Relaxed structures from a DFT study of interstitial H near the interface of nitrided SiO2 on 4H-SiC(11-20)

They can include metastable forms and reference structures, such as a clean host or a free molecule. Learned potentials proposed many of the starting structures, and made any amorphous part.

A periodic cell (C68H5N12O60Si107, charge +1), relaxed in r2SCAN:
252
Lattice="10.6618 0 0 0 10.0772 0 0.2082 1.0451 27.3764" pbc="T T T"
Si 2.646 0.174 0.605
C 2.737 2.135 0.57
Si 0.962 2.886 0.642
Si 8.028 0.403 0.737
Si 9.964 5.391 0.691
Si 6.208 7.821 0.717
C 6.314 9.694 0.71
Si 6.283 2.858 0.79
Si 4.601 5.291 0.784
Si 0.945 7.847 0.779
N 7.868 2.154 0.917
N 0.889 4.648 0.861
N 6.225 4.611 0.906
N 4.635 7.043 0.915
N 10.02 7.141 0.908
N 1.016 9.61 0.859
C 0.054 2.133 2.141
C 8.946 4.673 2.133
C 3.63 9.665 2.137
Si 0.087 0.245 2.177
Si 5.387 0.269 2.206
Si 3.596 2.75 2.209
Si 8.925 2.782 2.182
C 3.595 4.647 2.228
Si 1.832 5.279 2.209
Si 7.177 5.29 2.204
C 1.885 7.16 2.228
C 7.215 7.177 2.161
Si 3.656 7.759 2.214
Si 8.99 7.805 2.188
C 8.974 9.706 2.168
C 5.361 2.152 2.254
Si 2.731 0.225 3.717
Si 8.081 0.255 3.741
C 2.706 2.124 3.737
Si 0.931 2.758 3.728
Si 9.833 5.289 3.732
Si 6.309 7.805 3.738
C 0.95 9.693 3.75
C 6.297 9.697 3.738
C 8.076 2.157 3.759
Si 6.284 2.773 3.769
C 0.946 4.651 3.757
C 6.296 4.667 3.768
Si 4.506 5.281 3.768
C 4.528 7.181 3.775
C 9.841 7.19 3.759
Si 0.968 7.8 3.76
Si 0.072 0.246 5.288
Si 5.406 0.246 5.278
C 0.062 2.14 5.285
C 5.393 2.141 5.299
Si 3.612 2.758 5.281
Si 8.951 2.768 5.294
C 3.615 4.647 5.3
C 8.95 4.658 5.283
Si 1.838 5.28 5.29
Si 7.176 5.29 5.295
C 1.852 7.177 5.297
C 7.186 7.184 5.286
Si 3.631 7.804 5.295
Si 8.96 7.807 5.291
C 3.625 9.693 5.276
C 8.957 9.696 5.288
C 2.728 2.14 6.833
C 8.06 2.145 6.839
Si 0.952 2.764 6.822
Si 6.282 2.768 6.829
C 0.953 4.652 6.833
C 6.285 4.657 6.837
Si 4.508 5.284 6.831
Si 9.841 5.288 6.82
C 4.515 7.18 6.839
C 9.847 7.182 6.831
Si 0.961 7.804 6.825
Si 6.291 7.807 6.818
C 0.959 9.693 6.837
C 6.289 9.695 6.823
Si 2.734 10.324 6.82
Si 8.066 10.328 6.823
C 0.064 2.14 8.37
C 5.393 2.145 8.367
Si 3.617 2.766 8.37
Si 8.949 2.766 8.372
C 3.617 4.655 8.374
C 8.95 4.654 8.367
Si 1.841 5.285 8.361
Si 7.176 5.29 8.363
C 1.85 7.18 8.363
C 7.182 7.183 8.358
Si 3.625 7.807 8.366
Si 8.958 7.806 8.358
C 3.622 9.696 8.373
C 8.956 9.694 8.369
Si 0.07 10.325 8.374
Si 5.4 10.328 8.354
C 2.724 2.143 9.928
C 8.056 2.144 9.921
Si 0.944 2.761 9.907
Si 6.279 2.77 9.895
C 0.949 4.65 9.904
C 6.284 4.66 9.909
Si 4.511 5.287 9.9
Si 9.834 5.283 9.9
C 4.522 7.185 9.913
C 9.85 7.178 9.898
Si 0.965 7.803 9.89
Si 6.299 7.81 9.887
C 0.961 9.692 9.933
C 6.291 9.697 9.892
Si 2.735 10.325 9.915
Si 8.07 10.327 9.903
C 5.396 2.157 11.436
C 3.627 4.662 11.45
Si 1.841 5.274 11.424
Si 7.164 5.295 11.438
C 1.859 7.183 11.423
C 7.189 7.191 11.425
Si 3.637 7.812 11.437
Si 8.976 7.809 11.426
Si 5.415 10.333 11.417
C 10.719 2.136 11.453
Si 3.608 2.768 11.464
Si 8.932 2.754 11.467
C 8.934 4.648 11.454
C 3.626 9.706 11.476
C 8.955 9.7 11.453
Si 10.732 10.318 11.478
Si 0.899 2.721 13.02
Si 6.266 2.78 12.984
C 0.937 4.627 12.973
C 6.276 4.672 13.03
Si 4.495 5.295 12.989
Si 9.85 5.29 12.958
C 4.572 7.179 13.02
C 9.895 7.178 12.965
Si 0.991 7.803 12.963
Si 6.343 7.812 12.976
C 6.308 9.703 12.964
Si 2.725 10.343 13.024
Si 8.09 10.309 13.017
C 8.033 2.136 13.054
C 2.684 2.155 13.071
C 0.97 9.687 13.094
N 2.013 7.113 14.243
N 10.588 2.013 14.342
N 5.237 2.157 14.273
N 7.33 7.152 14.292
N 3.507 4.67 14.355
Si 1.86 5.369 14.392
Si 3.566 7.838 14.404
Si 8.951 7.831 14.445
N 9.026 9.59 14.361
Si 5.383 10.475 14.383
Si 9.003 2.773 14.548
Si 3.66 2.889 14.491
Si 7.264 5.391 14.464
C 3.685 9.674 14.537
C 9.012 4.678 14.554
Si 10.614 10.337 14.579
H 3.156 10.033 15.43
O 6.409 10.173 15.586
O 0.929 5.172 15.734
H 8.423 2.288 15.821
O 6.484 4.955 15.825
O 9.656 7.124 15.757
Si 9.984 5.514 15.927
H 3.962 6.123 15.892
O 4.125 7.109 15.932
O 3.181 2.552 16.03
O 0.468 9.898 16.092
O 4.211 4.71 17.14
Si 6.4 9.994 17.158
Si 5.827 5.005 17.273
Si 3.349 3.349 17.447
O 9.542 5.072 17.419
Si 4.668 7.54 17.534
O 5.095 9.066 17.468
O 7.741 9.285 17.627
Si 0.55 9.979 17.727
O 5.883 6.534 17.814
O 6.339 1.342 17.853
O 0.453 1.458 18.119
O 1.916 3.624 18.099
O 6.47 3.936 18.265
O 1.966 9.403 18.277
O 3.419 7.294 18.491
O 4.225 2.563 18.561
O 10.076 9.174 18.57
Si 5.829 2.536 18.779
Si 0.963 2.682 19.027
Si 9.88 5.034 19.002
Si 8.528 9.281 19.04
O 0.443 6.054 19.328
O 10.325 3.542 19.437
Si 2.745 8.497 19.374
O 7.899 8.025 19.831
O 8.622 5.499 19.916
O 8.265 10.601 19.947
O 4.001 9.261 20.041
O 1.827 2.175 20.285
O 6.308 2.327 20.282
O 1.797 7.904 20.533
Si 0.667 6.778 20.769
Si 8.442 6.86 20.804
Si 7.222 1.193 21.004
O 9.911 7.402 21.253
Si 4.58 9.75 21.481
O 6.163 10.123 21.466
O 3.749 1.01 21.794
Si 2.364 1.827 21.759
O 1.045 5.69 21.906
O 7.469 6.614 22.054
O 8.076 1.944 22.152
O 1.19 0.966 22.476
O 4.312 8.561 22.537
O 2.688 3.148 22.638
O 9.7 4.098 22.65
O 7.019 4.206 22.951
Si 8.344 3.268 23.064
Si 0.195 5.136 23.18
Si 6.847 5.78 23.318
O 5.312 6.293 23.57
Si 4.951 7.871 23.856
O 10.187 6.349 23.98
O 6.402 8.528 24.059
Si 1.038 10.835 24.077
Si 2.344 3.381 24.206
O 1.23 4.533 24.25
O 10.15 10.715 24.442
O 1.93 9.58 24.523
O 8.606 2.787 24.592
O 7.701 5.971 24.687
O 1.668 2.05 24.825
O 8.896 8.252 25.045
O 7.576 10.521 25.014
O 3.628 3.739 25.096
Si 9.109 6.654 25.127
O 4.02 8.218 25.143
Si 8.912 1.326 25.207
Si 7.443 8.932 25.202
Si 2.863 9.171 25.779
Si 4.062 3.995 26.629
O 9.552 6.124 26.59
O 6.919 8.4 26.628
O 3.405 10.491 26.621
O 9.186 1.306 26.793
O 5.614 3.477 26.839
H 0.425 3.619 26.786
O 1.896 8.37 26.801
O 4.127 5.624 26.851
H 5.984 11.088 27.195

A periodic cell (C68H5N12O60Si107, charge -1), relaxed in r2SCAN:
252
Lattice="10.6618 0 0 0 10.0772 0 0.2082 1.0451 27.3764" pbc="T T T"
Si 2.637 0.168 0.602
C 2.726 2.128 0.561
Si 0.951 2.879 0.639
Si 8.019 0.398 0.729
Si 9.955 5.383 0.679
Si 6.203 7.811 0.714
C 6.306 9.685 0.7
Si 6.269 2.85 0.782
Si 4.591 5.283 0.778
Si 0.937 7.839 0.775
N 7.856 2.148 0.906
N 0.88 4.641 0.853
N 6.215 4.603 0.894
N 4.627 7.036 0.903
N 10.011 7.134 0.897
N 1.007 9.603 0.851
C 0.044 2.125 2.132
C 8.937 4.665 2.12
C 3.621 9.656 2.126
Si 0.078 0.236 2.175
Si 5.379 0.26 2.201
C 5.35 2.143 2.243
Si 3.585 2.742 2.204
Si 8.914 2.774 2.177
C 3.586 4.639 2.218
Si 1.822 5.27 2.208
Si 7.167 5.281 2.199
C 1.877 7.151 2.22
C 7.208 7.168 2.152
Si 3.649 7.75 2.21
Si 8.983 7.796 2.184
C 8.965 9.698 2.156
Si 2.722 0.216 3.715
Si 8.072 0.245 3.738
C 2.696 2.115 3.725
C 8.067 2.149 3.749
Si 0.921 2.75 3.728
C 0.938 4.643 3.75
Si 9.825 5.28 3.73
C 9.833 7.181 3.749
Si 6.301 7.796 3.736
C 0.941 9.684 3.741
C 6.289 9.688 3.726
Si 6.274 2.764 3.765
C 6.288 4.658 3.756
Si 4.497 5.272 3.764
C 4.52 7.173 3.764
Si 0.961 7.791 3.761
Si 0.064 0.237 5.29
Si 5.397 0.236 5.275
C 0.053 2.131 5.277
C 5.384 2.132 5.285
Si 3.602 2.748 5.279
Si 8.941 2.759 5.294
C 3.607 4.638 5.286
C 8.943 4.649 5.273
Si 1.829 5.27 5.295
Si 7.167 5.28 5.293
C 1.844 7.168 5.291
C 7.178 7.175 5.273
Si 3.623 7.794 5.295
Si 8.953 7.797 5.292
C 3.616 9.683 5.263
C 8.948 9.686 5.277
C 2.719 2.13 6.817
C 8.052 2.135 6.827
Si 0.943 2.755 6.827
Si 6.273 2.759 6.827
C 0.946 4.644 6.831
C 6.278 4.648 6.821
Si 4.498 5.274 6.828
Si 9.834 5.277 6.826
C 4.506 7.171 6.826
C 9.839 7.172 6.823
Si 0.954 7.793 6.834
Si 6.283 7.796 6.817
C 0.95 9.683 6.828
C 6.28 9.685 6.809
Si 2.725 10.314 6.819
Si 8.058 10.317 6.824
C 5.384 2.134 8.35
C 7.174 7.172 8.341
C 10.718 2.131 8.363
Si 3.606 2.756 8.369
Si 8.942 2.756 8.374
C 3.61 4.644 8.352
C 8.944 4.645 8.359
Si 1.833 5.274 8.383
Si 7.169 5.278 8.362
C 1.841 7.17 8.361
Si 3.616 7.795 8.37
Si 8.951 7.793 8.366
C 3.612 9.685 8.355
C 8.948 9.683 8.357
Si 0.063 10.314 8.382
Si 5.39 10.318 8.352
C 2.714 2.13 9.907
C 8.049 2.133 9.908
Si 0.937 2.756 9.92
Si 6.27 2.761 9.891
C 0.947 4.643 9.919
C 6.278 4.649 9.887
Si 4.496 5.277 9.894
Si 9.835 5.269 9.915
C 4.511 7.175 9.898
C 9.843 7.166 9.893
Si 0.959 7.787 9.913
Si 6.288 7.796 9.884
C 0.95 9.68 9.925
C 6.281 9.685 9.874
Si 2.724 10.313 9.912
Si 8.061 10.315 9.904
C 5.38 2.142 11.41
C 3.614 4.654 11.406
Si 7.168 5.28 11.43
C 1.845 7.169 11.434
C 7.182 7.178 11.402
Si 8.972 7.791 11.438
C 3.61 9.689 11.448
C 8.947 9.685 11.436
Si 5.394 10.32 11.409
C 10.717 2.133 11.455
Si 8.936 2.749 11.465
Si 3.588 2.767 11.459
C 8.943 4.641 11.452
Si 1.828 5.257 11.503
Si 3.623 7.79 11.453
Si 10.725 10.313 11.487
C 6.295 9.683 12.937
C 2.674 2.133 13.035
C 8.021 2.116 13.021
Si 0.908 2.759 13.046
Si 6.257 2.765 12.963
C 6.262 4.653 12.969
Si 4.481 5.268 12.967
Si 9.878 5.271 12.998
C 4.542 7.164 12.998
C 9.885 7.166 12.979
Si 1.002 7.777 13.011
Si 6.3 7.79 12.953
Si 2.701 10.338 13.003
Si 8.068 10.294 12.998
C 0.971 4.642 13.075
C 0.946 9.675 13.078
N 5.26 2.116 14.246
N 3.594 4.565 14.243
N 7.288 7.132 14.247
N 10.561 2.002 14.33
N 2.004 7.166 14.298
N 8.994 9.579 14.341
Si 3.689 2.876 14.442
Si 7.194 5.369 14.419
Si 8.896 7.815 14.434
Si 5.36 10.443 14.361
Si 8.971 2.762 14.527
C 8.907 4.655 14.515
Si 3.596 7.832 14.48
C 3.662 9.696 14.467
Si 10.587 10.329 14.553
Si 1.98 5.44 14.801
H 3.155 10.049 15.376
O 6.346 10.075 15.582
O 0.628 5.057 15.744
H 8.385 2.253 15.788
O 6.466 4.918 15.795
O 9.507 7.112 15.785
Si 9.775 5.485 15.933
O 4.332 7.393 15.871
O 3.181 2.536 15.985
H 2.672 5.67 16.075
O 0.424 9.879 16.075
O 4.246 4.654 17.205
Si 5.814 5.034 17.244
Si 6.441 10.004 17.159
Si 3.381 3.316 17.404
O 9.29 5.072 17.44
Si 4.718 7.589 17.415
O 7.835 9.337 17.573
O 5.214 9.107 17.694
Si 0.552 9.954 17.698
O 6.48 1.404 17.764
O 5.914 6.554 17.777
O 0.435 1.428 18.109
O 1.948 3.575 18.088
O 1.979 9.402 18.232
O 6.488 3.975 18.263
O 3.48 7.313 18.423
O 4.261 2.462 18.49
O 10.119 9.139 18.597
Si 5.869 2.547 18.697
Si 0.958 2.667 18.98
Si 9.782 4.997 18.969
Si 8.557 9.257 19.006
O 0.35 6.03 19.261
Si 2.763 8.463 19.294
O 10.306 3.521 19.378
O 7.907 7.987 19.772
O 8.593 5.436 19.996
O 8.279 10.547 19.965
O 3.928 9.276 20.064
O 6.316 2.296 20.218
O 1.792 2.172 20.278
O 1.793 7.839 20.439
Si 0.637 6.752 20.684
Si 8.43 6.852 20.783
Si 7.206 1.172 20.96
O 9.905 7.394 21.228
Si 4.551 9.757 21.462
O 6.138 10.118 21.455
Si 2.35 1.828 21.733
O 3.739 1.023 21.821
O 1.013 5.668 21.843
O 8.04 1.935 22.132
O 7.463 6.655 22.06
O 1.178 0.97 22.47
O 4.295 8.575 22.542
O 2.668 3.151 22.621
O 9.692 4.071 22.641
O 7.012 4.221 22.927
Si 8.321 3.258 23.03
Si 0.181 5.133 23.129
Si 6.842 5.795 23.297
O 5.303 6.298 23.564
Si 4.937 7.876 23.843
O 10.167 6.338 23.945
O 6.389 8.526 24.065
Si 1.025 10.846 24.065
Si 2.325 3.391 24.183
O 1.222 4.553 24.215
O 10.137 10.721 24.435
O 1.912 9.591 24.525
O 8.569 2.781 24.569
O 7.687 5.97 24.679
O 1.645 2.066 24.815
O 8.892 8.244 25.032
O 7.566 10.511 25.016
O 3.606 3.743 25.086
Si 9.104 6.643 25.103
O 4.005 8.216 25.137
Si 8.894 1.33 25.193
Si 7.439 8.921 25.198
Si 2.851 9.172 25.771
Si 4.046 3.99 26.619
O 9.556 6.12 26.568
O 6.924 8.389 26.627
O 3.396 10.49 26.613
O 9.173 1.315 26.778
O 5.6 3.471 26.827
H 0.418 3.616 26.778
O 4.117 5.619 26.842
O 1.888 8.367 26.794
H 5.976 11.076 27.186

A periodic cell (C68H5N12O60Si107, charge -1), relaxed in r2SCAN:
252
Lattice="10.6618 0 0 0 10.0772 0 0.2082 1.0451 27.3764" pbc="T T T"
Si 2.619 0.152 0.594
C 2.708 2.114 0.556
Si 0.93 2.864 0.635
Si 8.002 0.389 0.723
Si 9.931 5.371 0.705
Si 6.176 7.805 0.713
C 6.288 9.678 0.699
Si 6.254 2.839 0.782
N 0.858 4.628 0.849
Si 4.572 5.269 0.773
Si 0.922 7.824 0.771
N 0.99 9.588 0.843
N 7.84 2.139 0.904
N 6.198 4.592 0.891
N 4.605 7.022 0.902
N 9.996 7.122 0.899
C 0.026 2.111 2.128
C 8.918 4.652 2.133
C 7.189 7.156 2.145
C 3.603 9.643 2.12
C 8.947 9.686 2.149
Si 0.061 0.222 2.168
Si 5.36 0.249 2.198
C 5.331 2.132 2.239
Si 3.566 2.728 2.2
Si 8.896 2.762 2.177
C 3.567 4.625 2.212
Si 1.804 5.256 2.202
Si 7.148 5.269 2.197
C 1.86 7.137 2.216
Si 3.629 7.736 2.208
Si 8.964 7.786 2.18
Si 2.704 0.202 3.708
Si 8.053 0.232 3.732
C 2.678 2.101 3.719
C 8.047 2.134 3.743
Si 0.902 2.736 3.721
C 0.919 4.629 3.742
Si 9.806 5.267 3.73
C 9.815 7.168 3.744
Si 6.283 7.783 3.731
C 0.923 9.67 3.732
C 6.27 9.675 3.721
Si 6.255 2.751 3.761
C 6.268 4.645 3.752
Si 4.478 5.258 3.759
C 4.502 7.159 3.76
Si 0.942 7.777 3.753
Si 0.045 0.222 5.28
Si 5.378 0.222 5.27
C 5.364 2.117 5.279
C 10.695 2.116 5.267
Si 3.583 2.734 5.273
Si 8.922 2.744 5.286
C 3.588 4.623 5.28
C 8.923 4.634 5.265
Si 1.811 5.255 5.283
Si 7.148 5.266 5.287
C 1.827 7.153 5.279
C 7.16 7.16 5.268
Si 3.605 7.779 5.289
Si 8.935 7.784 5.283
C 3.598 9.668 5.256
C 8.93 9.672 5.268
C 2.7 2.115 6.81
C 8.031 2.119 6.815
Si 0.923 2.739 6.815
Si 6.254 2.743 6.82
C 0.926 4.628 6.813
C 6.258 4.632 6.814
Si 4.481 5.258 6.822
Si 9.814 5.262 6.811
C 4.489 7.155 6.82
C 9.822 7.157 6.81
Si 0.936 7.779 6.819
Si 6.266 7.781 6.812
C 0.932 9.668 6.816
C 6.262 9.669 6.803
Si 2.707 10.299 6.812
Si 8.039 10.302 6.815
C 5.364 2.117 8.342
C 10.697 2.114 8.346
C 3.591 4.629 8.348
C 8.924 4.628 8.335
C 1.826 7.154 8.341
C 7.157 7.155 8.336
C 3.595 9.669 8.348
C 8.929 9.667 8.344
Si 5.373 10.301 8.347
Si 3.589 2.74 8.361
Si 8.92 2.741 8.362
Si 1.815 5.258 8.356
Si 7.15 5.261 8.354
Si 3.601 7.779 8.363
Si 8.934 7.778 8.352
Si 10.705 10.299 8.367
C 2.695 2.115 9.899
C 8.028 2.115 9.891
Si 0.915 2.736 9.899
Si 6.252 2.743 9.884
C 0.923 4.623 9.88
C 6.258 4.631 9.879
Si 4.484 5.26 9.89
Si 9.806 5.251 9.889
C 9.828 7.149 9.87
C 4.497 7.158 9.894
Si 0.94 7.774 9.884
Si 6.275 7.778 9.884
C 0.933 9.665 9.908
C 6.265 9.667 9.869
Si 2.708 10.297 9.904
Si 8.043 10.299 9.893
C 5.363 2.125 11.406
C 10.691 2.111 11.427
Si 3.577 2.748 11.448
C 3.595 4.639 11.413
C 8.922 4.625 11.406
Si 1.808 5.245 11.424
Si 7.148 5.257 11.43
C 1.837 7.154 11.398
C 7.166 7.158 11.404
Si 3.618 7.777 11.446
Si 8.955 7.77 11.419
C 3.597 9.675 11.443
C 8.929 9.663 11.419
Si 5.386 10.302 11.408
Si 8.902 2.735 11.456
Si 10.701 10.292 11.468
C 9.877 7.144 12.937
C 6.28 9.664 12.94
C 2.653 2.126 13.027
C 8.001 2.085 13.004
Si 0.87 2.709 13.009
Si 6.25 2.758 12.961
C 0.917 4.606 12.97
C 6.239 4.643 12.982
Si 9.799 5.239 13.004
Si 4.48 5.266 12.973
C 4.543 7.151 13.01
Si 0.972 7.768 12.953
Si 6.319 7.767 12.98
Si 2.689 10.32 12.995
Si 8.056 10.284 12.988
C 0.937 9.659 13.063
N 5.217 2.12 14.239
N 1.999 7.094 14.212
N 10.552 1.99 14.302
N 3.496 4.605 14.285
N 7.325 7.119 14.272
N 8.993 9.567 14.318
C 8.922 4.609 14.44
Si 1.887 5.348 14.383
Si 7.286 5.327 14.442
Si 8.937 7.795 14.412
Si 5.342 10.438 14.355
Si 8.965 2.805 14.517
Si 3.641 2.859 14.451
Si 3.571 7.806 14.468
C 3.641 9.671 14.469
Si 10.57 10.328 14.542
H 3.131 10.028 15.373
O 6.334 10.096 15.579
O 6.389 4.924 15.747
O 9.717 7.263 15.737
H 8.385 2.221 15.753
O 1.035 5.162 15.76
O 4.113 7.32 15.926
O 3.145 2.52 15.99
O 0.442 9.9 16.067
Si 10.676 6.206 16.524
O 4.131 4.696 17.136
Si 5.725 5.053 17.18
Si 6.38 10.003 17.158
H 0.897 7.078 17.299
Si 3.324 3.326 17.4
Si 4.617 7.591 17.432
O 9.744 5.335 17.557
O 5.115 9.118 17.623
O 7.745 9.308 17.615
O 5.828 6.565 17.743
Si 0.533 9.963 17.693
O 6.408 1.396 17.781
O 0.386 1.43 18.119
O 1.893 3.57 18.09
O 6.406 4.006 18.208
O 1.955 9.444 18.279
O 4.219 2.511 18.498
O 3.445 7.35 18.524
O 10.078 9.146 18.564
Si 5.83 2.578 18.685
Si 0.93 2.647 19.001
Si 8.531 9.286 19.014
Si 9.955 5.047 19.121
O 10.293 3.5 19.444
Si 2.759 8.545 19.363
O 0.576 5.927 19.59
O 7.945 8.031 19.847
O 8.268 10.601 19.941
O 8.689 5.503 20.036
O 3.949 9.391 20.063
O 6.317 2.365 20.202
O 1.796 2.148 20.278
O 1.826 7.976 20.568
Si 8.496 6.901 20.844
Si 7.219 1.247 20.945
Si 0.746 6.832 20.906
O 9.959 7.442 21.324
Si 4.564 9.836 21.481
O 6.149 10.21 21.477
Si 2.321 1.842 21.754
O 3.738 1.085 21.881
O 8.09 2.011 22.09
O 1.15 5.844 22.13
O 7.508 6.691 22.099
O 1.163 0.95 22.471
O 4.306 8.622 22.525
O 2.561 3.185 22.64
O 9.745 4.149 22.672
O 7.049 4.258 22.931
Si 8.371 3.311 23.023
Si 0.215 5.183 23.275
Si 6.846 5.825 23.307
O 5.298 6.322 23.527
Si 4.93 7.898 23.821
O 10.155 6.362 24.07
O 6.38 8.55 24.051
Si 1.006 10.815 24.064
Si 2.294 3.367 24.226
O 1.191 4.523 24.372
O 10.115 10.705 24.427
O 1.882 9.552 24.521
O 8.603 2.796 24.553
O 7.641 6.001 24.718
O 1.64 2.019 24.83
O 7.54 10.542 25.009
O 3.611 3.698 25.084
O 3.993 8.212 25.118
O 8.862 8.271 25.083
Si 8.886 1.339 25.184
Si 9.047 6.668 25.175
Si 7.406 8.953 25.201
Si 2.834 9.152 25.765
Si 4.037 3.97 26.618
O 9.471 6.108 26.628
O 6.864 8.404 26.612
O 3.377 10.473 26.605
O 9.157 1.314 26.771
O 5.59 3.455 26.827
H 0.391 3.596 26.781
O 4.102 5.6 26.835
O 1.878 8.347 26.793
H 5.956 11.069 27.186
